Calculated properties

* trigonal FrO$_{8}$Se$_{2}$Y [P$\bar{3}$]: DFT (r2SCAN) hole mass (in the ab plane) 9.3 m_e, hole mass (along c) 15 m_e
* monoclinic Br$_{5}$ErTl$_{2}$ [C2/c]: r2SCAN+rVV10 hole mass (at 16° from [10−1]) 1.5 m_e, hole mass (along b) 4.0 m_e, hole mass (at 17° from [101]) 7.7 m_e
* monoclinic F$_{12}$Ge$_{5}$ [P2$_{1}$/c]: DFT (r2SCAN) hole mass (at 20° from a) 2.8 m_e, hole mass (at 20° from the normal to the ab plane) 4.1 m_e, hole mass (along b) 31 m_e
* orthorhombic Al$_{3}$DyO$_{7}$Sr [Cmm2]: DFT (r2SCAN) hole mass (along c) 2.8 m_e, hole mass (along b) 7.5 m_e